Calculated properties

## CaMgHfGe₂ [#65], -1% equibiaxial strain in (001)
r2SCAN results
calculated VBM–CBM gap: 0.00 eV